DFT results

compound; system; method; remark; result
interstitial Ga near the interface of amorphous Al2O3 on amorphous InGa3Zn2O8; 5.2 Å into the amorphous Al2O3 from interface 2, bonded to 4 O at charge +3, bonded to 1 O at charge +1; r2SCAN meta-GGA; "one site in one model; shallow levels aren't counted"; stable charge across the gap of amorphous InGa3Zn2O8 3 e
N2H4* → NH2NH* + H* on Ru(0001) precovered with 1.3 cod nm⁻²; 1.59 nm² cell, cod: 1,5-cyclooctadiene; optB88-vdW//rev-vdW-DF2; the same calculation in rev-vdW-DF2 missed its lab check on clean surfaces' barriers; "activation barrier from the adsorbed reactant 0.84 eV; reverse activation barrier from the separately adsorbed products 1.67 eV"
CdTe (space group F-43m) doped with 2.3×10²⁰ cm⁻³ In occupying 1.56% of the Cd sublattice; periodically arranged neutral impurities, cell dimensions from r2SCAN+rVV10 for the undoped crystal, no spin-orbit interaction; r2SCAN meta-GGA; the same calculation in HSE06 missed its lab check; "rise of the absorption edge (undoped host with as many electrons in rigid bands) 0.850 eV; optical effective mass (undoped host with as many electrons in rigid bands) 0.275 m_e; unscreened plasma energy (undoped host with as many electrons in rigid bands) 1.06 eV"
monoclinic ZrO2(-111) hydroxylated to 4.5 bridged OH groups/nm²; "surface O atom (bonded to H and Zr, and to Si of the adsorbate; 0.6 Å above the adsorbate-free surface's top heavy atom) beside intact adsorbed SiH4, adsorption density 0.75 nm⁻²"; PBEsol ΔSCF on r²SCAN+rVV10 geometries; "its lab check passed, but had no case like this; a bond of the surface opens"; "core-level O 1s binding energy (from the vacuum level of the adsorbate-free surface, calibrated to one measured line) 536.91 eV; core-level O 1s binding-energy shift (relative to the substrate's own line) 2.08 eV"
a-Ga-Zn-O (cation ratio Ga:Zn = 1:1); "H atom (neighbours Zn at 1.71 Å (which has 3 O), Zn at 1.77 Å (3 O); nearest O at 2.50 and 2.92 Å) at an O vacancy holding two H (charge 0; as two H on metals; the missing O was bonded to 1 Ga and 2 Zn; nearest metals Ga at 1.8 Å, Zn at 2.0 Å, Zn at 2.1 Å, Zn at 2.8 Å and Zn at 3.7 Å)"; r2SCAN meta-GGA; "such values missed their lab check, which had only other elements; a learned potential made the glass"; "quadrupole coupling C_Q of ²H -0.037 MHz; field-gradient asymmetry η 0.83"
methyl-terminated OSG (SiCOH) with Me/Si ≈ 0.33 (Si30C10O55H30 cell); reaction Si-CH3 + H2S → Si-SH + CH4 of one molecule with one Si-CH3 bond, a single 1.84 Å bond, picked for its low TS energy, between the attacked Si (bound to 3 O, 1 C) and the leaving C (bound to 3 H, 1 Si, angles to the bond 109°, 111°, 112°); r²SCAN+rVV10; "this method missed its lab check on reaction energies; the glass is a bond-switching model"; "free energy of reaction (each gas at 1 bar, with the by-product removed to the gas, 25 °C) -0.51 eV; free energy of reaction (each gas at 1 bar, with the by-product removed to the gas, 400 °C) -0.46 eV; free energy of reaction (each gas at 1 bar, with the by-product removed to the gas, 900 °C) -0.38 eV"
gas-phase dissociative electron attachment e⁻ + La(NH2)(OEt)2 → La(OEt)2 + NH2⁻; -; B2GP-PLYP-D3(BJ)//ωB97X-D3(BJ); not checked against measurements; thermochemical threshold energy at 0 K 3.15 eV
reaction RhCl(PF3)2* + Si* → Rh(PF3)2* + SiCl* on the Rh(211) surface; -; harmonic transition-state theory on optB88-vdW//rev-vdW-DF2; "the same calculation in rev-vdW-DF2 missed its lab check on barriers; a lower path, on which other bonds change too, may exist; the barrier may be far too high, as the path may not begin at the reactant's lowest pose"; log10 of the backward rate constant in s⁻¹ (300 °C, per site at unit coverages) -2.6
Mo((CH3)3CN)2(N(CH3)2)2 adsorbed on Mo(110) precovered with 2.3 (CH3)3CN per nm²; supercell area of 1.75 nm²; rev-vdW-DF2; -; shortest bond from adsorbate H to surface Mo 2.15 Å
AlN(10-10), with one OH on each top Al and one H on each top N; reaction O-H* + InMe3 → O-InMe2* + CH4 (first ligand exchange), 0.93 nm² cell; transition-state theory on rev-vdW-DF2//r²SCAN+rVV10; r2SCAN+rVV10 missed its lab check on barriers; "log10 of the rate constant of crossing the barrier in s⁻¹ (from the adsorbed state, 300 °C) 8.6; log10 of the rate constant of crossing the barrier in s⁻¹ (from the adsorbed state, 400 °C) 9.3"
Co(0001) (clean surface); ordered monolayer of the amine C10H6F17N (R-NH2 → RNH2*, R = 1H,1H,2H,2H-perfluorodecyl), coverage 3.81 molecules nm⁻², 2 per surface cell; r²SCAN+rVV10 on rev-vdW-DF2 geometries; "not checked against measurements; uncertain by about 0.2 μB"; change in the ferromagnetic slab's spin moment on coating -0.1 μB per molecule
zircon-type hafnium silicate; complex formed by a substitutional aluminum impurity at the silicon site and a silicon-on-hafnium antisite defect, defect charge -2, C1 point symmetry; RPBE at r²SCAN's lattice; -; mean distance from Al to 4 O neighbours (for the defect's Al) 1.734 Å